Calculated properties

[DFT-HSE06] TiAs2O7 [C2/c, no. 15]: ε_inf = 3.69, refractive index = 1.92, Δn = 0.097, normal-incidence reflectance below the band gap = 0.100, high-frequency polarizability α∞ = 14.3 Å³ per formula unit
[DFT-HSE06] Mg2MnF6 [P-31m, no. 162]: ε_inf = 2.05, refractive index = 1.43, Δn = 0.008, normal-incidence reflectance below the band gap = 0.031, high-frequency polarizability α∞ = 6.38 Å³ per formula unit
[DFT-r2SCAN] PN2H [P212121, no. 19]: ε_inf = 3.53, ε0 − ε∞ = 2.90, refractive index = 1.88, Δn = 0.109, normal-incidence reflectance below the band gap = 0.093, high-frequency polarizability α∞ = 4.23 Å³ per formula unit
[r2SCAN and r2SCAN+rVV10] BaAs2P [C2/m]: ε_inf = 10.0, ε0 − ε∞ = 4.61, refractive index = 3.17, Δn = 0.223, normal-incidence reflectance below the band gap = 0.270, high-frequency polarizability α∞ = 19.1 Å³ per formula unit
[DFT-HSE06] SrBiO2Br [Cmcm]: ε_inf = 3.98, refractive index = 1.99, Δn = 0.150, normal-incidence reflectance below the band gap = 0.110, high-frequency polarizability α∞ = 12.6 Å³ per formula unit
[r2SCAN+U and HSE06] MgNi2F6 [P-31m, no. 162]: ε_inf = 2.26, ε0 − ε∞ = 2.99, refractive index = 1.50, Δn = 0.047, normal-incidence reflectance below the band gap = 0.041, high-frequency polarizability α∞ = 6.91 Å³ per formula unit
[DFT-HSE06] Sr4RuO6 [R-3c, no. 167]: ε_inf = 4.12, refractive index = 2.03, Δn = 0.058, normal-incidence reflectance below the band gap = 0.116, high-frequency polarizability α∞ = 19.8 Å³ per formula unit
[DFT-HSE06] KAlH4P4O14 [P-1, no. 2]: ε_inf = 2.38, refractive index = 1.54, Δn = 0.050, normal-incidence reflectance below the band gap = 0.045, high-frequency polarizability α∞ = 19.6 Å³ per formula unit
[DFT-HSE06] NH4Fe(HPO3)2 [P63mc, no. 186]: ε_inf = 2.83, refractive index = 1.68, Δn = 0.144, normal-incidence reflectance below the band gap = 0.065, high-frequency polarizability α∞ = 14.1 Å³ per formula unit
[r2SCAN+U and HSE06] BaCo2V2O8 [I41/acd, no. 142]: ε_inf = 4.24, ε0 − ε∞ = 8.81, refractive index = 2.06, Δn = 0.023, normal-incidence reflectance below the band gap = 0.120, high-frequency polarizability α∞ = 20.3 Å³ per formula unit
[r2SCAN+rVV10 and HSE06] C4H4CuN4O6 [Pmna, no. 53]: ε_inf = 2.76, ε0 − ε∞ = 1.47, refractive index = 1.66, Δn = 0.078, normal-incidence reflectance below the band gap = 0.062, high-frequency polarizability α∞ = 17.2 Å³ per formula unit
[DFT-HSE06] ZnScInS4 [Imma, no. 74]: ε_inf = 6.22, refractive index = 2.49, Δn = 0.019, normal-incidence reflectance below the band gap = 0.183, high-frequency polarizability α∞ = 22.4 Å³ per formula unit
[DFT-r2SCAN] Hf3Pd4Bi4 [I-42m, no. 121]: ε_inf = 21.6, ε0 − ε∞ = 3.27, refractive index = 4.65, Δn = 0.114, normal-incidence reflectance below the band gap = 0.417, high-frequency polarizability α∞ = 55.1 Å³ per formula unit
[DFT-HSE06] Cd4ZnO5 [I4]: ε_inf = 5.08, refractive index = 2.25, Δn = 0.006, normal-incidence reflectance below the band gap = 0.148, high-frequency polarizability α∞ = 17.1 Å³ per formula unit
[r2SCAN and r2SCAN+rVV10] tetragonal TlInTe2 [I4/mcm]: ε_inf = 11.2, ε0 − ε∞ = 18.9, refractive index = 3.35, Δn = 0.189, normal-incidence reflectance below the band gap = 0.292, high-frequency polarizability α∞ = 24.2 Å³ per formula unit
[DFT-r2SCAN] Rb2MoO4 [C2/m, no. 12]: ε_inf = 2.60, ε0 − ε∞ = 3.76, refractive index = 1.61, Δn = 0.015, normal-incidence reflectance below the band gap = 0.055, high-frequency polarizability α∞ = 11.8 Å³ per formula unit
[DFT-HSE06] ZnZrF6 [Fm-3m, no. 225]: ε_inf = 2.02, refractive index = 1.42, Δn = 0.000, normal-incidence reflectance below the band gap = 0.030, high-frequency polarizability α∞ = 7.94 Å³ per formula unit
[r2SCAN+U and HSE06] BaW2O6 [C2/m, no. 12]: ε_inf = 4.20, ε0 − ε∞ = 9.33, refractive index = 2.05, Δn = 0.484, normal-incidence reflectance below the band gap = 0.118, high-frequency polarizability α∞ = 17.4 Å³ per formula unit
[DFT-HSE06] Sr2AlGeAs [P21/m, no. 11]: ε_inf = 11.7, refractive index = 3.42, Δn = 0.756, normal-incidence reflectance below the band gap = 0.300, high-frequency polarizability α∞ = 27.3 Å³ per formula unit
[DFT-HSE06] BAsO3 [P21/c, no. 14]: ε_inf = 3.07, refractive index = 1.75, Δn = 0.090, normal-incidence reflectance below the band gap = 0.075, high-frequency polarizability α∞ = 6.09 Å³ per formula unit
[DFT-HSE06] zinc-blende GaN [F-43m]: ε_inf = 5.18, refractive index = 2.28, Δn = 0.000, normal-incidence reflectance below the band gap = 0.152, high-frequency polarizability α∞ = 3.16 Å³ per formula unit [experimental value: electronic permittivity 5.35 (zinc blende, single crystal, 300 K), refractive index 2.5 (zincblende, at 413 nm)]
[DFT-HSE06] ZnMnFe4O8 [F-43m, no. 216]: ε_inf = 5.04, refractive index = 2.24, Δn = 0.000, normal-incidence reflectance below the band gap = 0.147, high-frequency polarizability α∞ = 21.0 Å³ per formula unit
[DFT-HSE06] Rb2Pd3S4 [Fmmm, no. 69]: ε_inf = 5.47, refractive index = 2.34, Δn = 0.476, normal-incidence reflectance below the band gap = 0.161, high-frequency polarizability α∞ = 32.1 Å³ per formula unit
[DFT-HSE06] Pb2OClF [Cmme, no. 67]: ε_inf = 4.25, refractive index = 2.06, Δn = 0.083, normal-incidence reflectance below the band gap = 0.120, high-frequency polarizability α∞ = 13.1 Å³ per formula unit